Computed values

compound  space group  case  method  remark  result
cubic ceria  -  Si incorporated on the O sublattice (Si_O)  DFT (r2SCAN)  -  shortest Si–O bond length, q = +6 1.64 Å; Si off-site displacement, q = +6 2.13 Å
a-Ta2O5 with a surface OH coverage of 4.7 per nm²  -  reaction O-H* + HfCl4 → O-HfCl3* + HCl, A = 1.27 nm², P = 10 Pa  transition-state theory on HSE06-D3(BJ)//r2SCAN+rVV10  r2SCAN+rVV10 missed its lab check on sticking probabilities; a lower path may exist; one patch of a glass that a learned potential made; the slab has a lower form; with estimated vibrations  Arrhenius activation energy for reaction from the adsorbed state (250 °C) 0.65 eV; log10 of the rate constant from the adsorbed state in s⁻¹ at 250 °C 7.3; log10 of the rate constant of the reverse reaction in s⁻¹ at 250 °C 8.3; log10 of the reaction probability per surface collision at 250 °C 0.0
RuH(PF2)2(PF3)(a) → RuH(PF2)(PF3)(a) + PF2(a) on the ruthenium (0001) surface  -  -  harmonic transition-state theory on optB88-vdW//rev-vdW-DF2  the same calculation in rev-vdW-DF2 missed its lab check on barriers; an earlier saddle may be higher  log10(k1/s⁻¹), forward step, T = 200 °C 6.8; log10(k1/s⁻¹), forward step, T = 300 °C 7.7; log10(k1/s⁻¹), forward step, T = 400 °C 8.4; log10 of the site-normalized backward rate constant in s⁻¹ at unit coverages, 300 °C 9.6
amorphous In-Zn oxide (In:Zn = 1:2)  -  In atom (with a share of the trapped electrons; neighbours O at 2.12, 2.13, 2.25, 2.40 and 2.57 Å; nearest metal Zn at 2.68 Å; 3.93 Å from the defect) at interstitial H (charge -1; as a hydroxyl; nearest metals Zn at 2.4 Å, In at 2.4 Å, In at 2.8 Å, Zn at 3.0 Å and In at 3.0 Å)  DFT (r2SCAN)  such values missed their lab check, which had only other elements; a learned potential made the glass; it may ionize in a larger cell; metals trap two of the electrons, and in HSE06 such forms are almost never as stable as charge +1; the sign means little, as η is near 1  QCC C_Q for In-115 -211 MHz; electric field gradient asymmetry parameter 0.98
orthorhombic copper(II) selenide  -  cell setting with a < b < c  DFT (r2SCAN)  -  a 3.930 Å; lattice parameter b 6.998 Å; unit-cell parameter c 17.149 Å
gas-phase oxidative addition of HI to RhCl3 to form RhHCl3I  -  -  r2SCAN-D4 on a saddle from the learned potential OrbMol-v2  not checked against measurements; DFT didn't confirm this saddle; a ground state's spin is unsure  transition-state electronic energy relative to the separated reactants (triplet path) -61.3 kJ/mol
gas-phase ligand exchange between WCl6 and SiH2Cl2 to form WHCl5 and SiHCl3  -  -  transition-state theory with Eckart tunneling on ωB97M-V//ωB97X-D3(BJ)  not checked against measurements  base-10 logarithm of the high-pressure-limit probability of reaction per collision at 100 °C -17.4; base-10 logarithm of the high-pressure-limit probability of reaction per collision at 200 °C -14.8; base-10 logarithm of the high-pressure-limit probability of reaction per collision at 300 °C -13.2; base-10 logarithm of the high-pressure-limit probability of reaction per collision at 400 °C -12.0
tetragonal (P42/nmc) Hf0.5Zr0.5O2 with Ba on 9.38% of the cation sites and compensating vacancies on 4.69% of the O sites  -  stress-free, one quasi-random Zr15Hf14Ba3O61 cell  r2SCAN+rVV10  not checked against measurements; the tetragonal cell is distorted, and is tetragonal only on average  VRH bulk modulus 169 GPa; Hill shear modulus, GH 74 GPa
amorphous SiO2 surface at a coverage of 4.1 OH per nm²  -  Al atom (in C2H6Al; bonded to 2 C, and to 2 O of the surface) of reacted AlMe3 (split into C2H6Al (on O) and CH3 (on Si)), θ = 0.69 nm⁻²  PBEsol ΔSCF on r2SCAN+rVV10 geometries  its lab check passed, but had no case like this; one small patch, and a learned potential made the glass; the surface is metastable, as it has a lower form; its calibration, in a metal, may not carry over; other products may be lower  Al 2p3/2 XPS peak position on a binding-energy scale zeroed at the adsorbate-free surface's vacuum level and calibrated with one measured line 78.96 eV
diamond-cubic germanium  -  substitutional B dopant adjacent to a substitutional P dopant (B_Ge–P_Ge), at the measured lattice, charge 0, atom: B with 1 P at 2.06 Å and 3 Ge at 2.17 Å, part of the defect  PBEsol ΔSCF on r2SCAN geometries  such values missed their lab check, which had only other elements; one k-point can split like atoms by about 0.3 eV  B 1s core-level binding energy shift relative to substitutional B on the Ge site in charge state -1 0.62 eV
stepped 4H-SiC(000-1) surface with bilayer steps, H-terminated except at the reaction site  -  reaction C2H5* → H* + C2H4(g) (β-hydride elimination; the group's β H atom goes to the Si atom that bore the alkyl) at two neighbouring atoms of a step's edge (Si-C2H5 and Si-H), slab model with a 2.62 nm² lateral cell  HSE06-D3(BJ)//r2SCAN+rVV10  not checked against measurements  ΔE to the non-interacting products (reaction energy) 1.35 eV; energy change of reaction up to the adsorbed products 1.16 eV; desorption energy of the gaseous product 0.19 eV
ordered Hf0.5Zr0.5O2  Pc  F incorporated on the O sublattice adjacent to Si incorporated on the Hf sublattice (F_O–Si_Hf), ordered alloy, lowest-energy configuration for each charge state  hybrid DFT (HSE06)  not checked against measurements  relaxation volume in charge state +1 with the Fermi level at the valence band maximum 5.0 Å3; relaxation volume at charge +1, Fermi level at the bottom of the conduction band 6.7 Å3; dΔE_f/dε for (001) in-plane biaxial strain (positive in tension), q = +1, εF = 0 at the VBM -96 meV/%; ∂E_form/∂ε for [100] uniaxial loading with free lateral relaxation, tensile strain positive, charge +1, Fermi energy at the VBM -81 meV/%
gas-phase dissociation Zn(OH)(acac) → Zn(acac) + OH  -  acac: acetylacetonato  B2GP-PLYP-D3(BJ)//ωB97X-D3(BJ)  not checked against measurements  bond dissociation energy at 0 K 4.19 eV
isolated system of one neutral aluminum atom and one neutral niobium atom  -  zero of energy at infinitely separated atoms, lowest electronic state obtained  scalar-relativistic PBE0  not checked against measurements  interatomic potential energy U(r) at r = 0.2 Å 9906.6 eV; interatomic potential energy U(r) at r = 0.25 Å 6089.9 eV; interatomic potential energy U(r) at r = 0.3 Å 3966.3 eV; interatomic potential energy U(r) at r = 0.35 Å 2727.2 eV; interatomic potential energy U(r) at r = 0.4 Å 1961.4 eV; interatomic potential energy U(r) at r = 0.45 Å 1444.3 eV
clean RuAl(110) slab  -  C atom (bonded to 3 H and Si) of intact adsorbed SiMeCl3, θ = 1.00 nm⁻²  RPBE ΔSCF on r2SCAN+rVV10 geometries  its lab check passed, but had no case like this; at best metastable, as a reacted form is lower  binding energy Eb of the carbon 1s level with respect to the Fermi energy after calibration to one experimental line 285.01 eV
reaction Ti(CH3)2(Cp)* → Ti(CH3)(Cp)* + CH3* on N/Ti-terminated TiN(100)  -  -  harmonic transition-state theory on r2SCAN+rVV10//rev-vdW-DF2  the same calculation in rev-vdW-DF2 missed its lab check on barriers  log10(k1/s⁻¹), forward step, T = 200 °C 1.3; log10(k1/s⁻¹), forward step, T = 300 °C 3.4; log10(k1/s⁻¹), forward step, T = 400 °C 4.9; log10 of the site-normalized backward rate constant in s⁻¹ at unit coverages, 300 °C 6.4
the gas-phase dissociation TaOF2 → TaF2 + O  -  -  B2GP-PLYP-D3(BJ)//ωB97X-D3(BJ)  not checked against measurements; a ground state's spin is unsure  bond dissociation energy at 0 K 8.15 eV
the reaction Al(CH3)2Cl* → Al(CH3)2* + Cl* on Ni(111)  -  -  optB88-vdW//rev-vdW-DF2  the same calculation in rev-vdW-DF2 missed its lab check; the path may not begin at the reactant's pose; it probably has a faster way to split  transition-state level on the energy profile, with the gas-phase reactant as zero -1.47 eV
tungstenite (tungsten disulfide)  P63/mmc  Mn in an interstitial position (Mn_i)  r2SCAN+rVV10  -  shortest Mn–S bond length, q = +1 2.44 Å; shortest Mn–S bond length, q = 0 2.17 Å
AlCl3I* dissociation to AlCl3* + I* on the (110) face of the γ phase of TiAl, Al-terminated  -  -  optB88-vdW//rev-vdW-DF2  the same calculation in rev-vdW-DF2 missed its lab check  energy barrier for the surface reaction from the adsorbed initial state 0.76 eV
amorphous indium gallium zinc oxide with an atomic ratio of In:Ga:Zn = 4:1:1  -  O atom (bonded to 2 In and 1 Zn; to 3 In and 1 Zn without the defect; 1.48 Å from the defect) at interstitial H (charge -1; as a hydroxyl; nearest metals In at 2.4 Å, Zn at 2.6 Å, In at 2.8 Å, In at 2.8 Å and In at 3.1 Å)  HSE06 on r2SCAN geometries  such values missed their lab check; a learned potential made the glass; metals trap two of the electrons, and in HSE06 such forms are almost never as stable as charge +1; includes a lasting rearrangement of the glass  NQCC C_Q for ¹⁷O 2.67 MHz
hafnon (hafnium silicate)  -  O-site vacancy adjacent to a Si-site vacancy (V_O–V_Si), charge -2, atom: Hf with 8 O at 1.99 to 2.69 Å, 2.6 Å from the defect  PBEsol ΔSCF on r2SCAN geometries  such values missed their lab check, which had only other elements; the frozen core may make Hf's shifts 10 to 20% too large  Hf 4f core-level shift relative to the perfect crystal -1.49 eV
gas-phase reaction Pd(dmae)2 → Pd(dmae) + dmae  -  dmae: 2-dimethylaminoethoxo  a collision-limit estimate on ωB97M(2)//PBE0-D3(BJ)  not checked against measurements; far from the other functionals  log10 of an upper bound on the high-pressure rate constant in s⁻¹ at 200 °C -25.0; log10 of an upper bound on the high-pressure rate constant in s⁻¹ at 300 °C -16.7; log10 of an upper bound on the high-pressure rate constant in s⁻¹ at 400 °C -10.8
amorphous indium gallium zinc oxide with an atomic ratio of In:Ga:Zn = 1:1:2  -  In atom (bonded to 5 O and 1 H; to 5 O without the defect; 2.06 Å from the defect) at an O vacancy holding one H (charge -1; as H on metal; the missing O was bonded to 1 In, 1 Ga and 2 Zn; nearest metals Zn at 2.0 Å, Ga at 2.0 Å, In at 2.1 Å, Zn at 2.3 Å and Zn at 3.4 Å)  LAK on r2SCAN geometries  such values missed their lab check, which had only other elements; a learned potential made the glass; it may ionize in a larger cell; metals trap two of the electrons, and in HSE06 such forms are almost never as stable as charge +1  QCC C_Q for In-115 -207 MHz